With HSE06, we obtain for La₂Cu₂GeSn (space group P3m1) (same cell size and shape as Y₂Cu₂GeSn) an electronic density of states near the Fermi level (within about 0.2 eV) of 0.120 states/eV per atom.
Calculations on WMoTaC₃ (space group P-6) (same cell size and shape as WMoCrC₃) with r²SCAN yield an electronic density of states near the Fermi level (within about 0.2 eV) of 0.315 states/eV per atom.
With SCAN+rVV10, we obtain for Ru₃NiSi₂ (space group P-4m2) an electronic density of states near the Fermi level (within about 0.2 eV) of 0.958 states/eV per atom.
Calculations on Ba2CaAu (space group P4/mmm) (on the lattice of Ba2SrAu) with HSE06 yield an electronic density of states near the Fermi level (within about 0.2 eV) of 1.004 states/eV per atom and a mean magnitude of the group velocity on the Fermi surface of 3.232 10⁵ m/s.
With LDA, we obtain for HfRu₃B (space group Pm-3m) an electronic density of states near the Fermi level (within about 0.2 eV) of 0.550 states/eV per atom.
Calculations on MgYAlGe₂ (space group P3m1) with LDA yield an electronic density of states near the Fermi level (within about 0.2 eV) of 0.172 states/eV per atom.
Calculations on Hf2ZrS4Te2 (space group P3m1) with SCAN+rVV10 yield an electronic density of states near the Fermi level (within about 0.2 eV) of 0.229 states/eV per atom.
With r2SCAN+rVV10, we obtain for AlYPd₂ (space group P4/mmm) (remark: doubtful) an electronic density of states near the Fermi level (within about 0.2 eV) of 0.450 states/eV per atom and a mean magnitude of the group velocity on the Fermi surface of 5.809 10⁵ m/s.